Computed values

r2SCAN gives TlZnBa (P6_3/mmc, #194) a bulk modulus K of 29 GPa.